DFT results

| compound | space group | functional | remark | lattice constant c [Å] |
|---|---|---|---|---|
| KLiIrCl6 | P312 | DFT-PBEsol | doubtful | 6.858 |